Simulation summary

[harmonic transition-state theory on rev-vdW-DF2] the reaction HCOOH* → HCOO* + H* on Ru(0001) precovered with 1.9 (Cp) per nm², 1.59 nm² cell (remark: this method missed its lab check on clean surfaces' barriers; any barrier to entering the layer is left out): log10 of the reactive sticking coefficient at 300 °C, neglecting site blocking by the layer = 0.0